First-principles data

Calculations on the aluminum-hydrogen pair (Al_Ga–H_i) in wurtzite GaN (P6_3mc, #186) (net spin 1 μB at charge 0 and 0 μB at charge -1) with DFT-HSE06 (remark: one charge is never the lowest (negative U); the pair isn't bound at some charges) yield a mass-weighted atomic displacement between the relaxed 0 and -1 charge states of 1.98 amu^½ Å and a peak atomic displacement for the 0/-1 charge-state pair of 0.22 Å.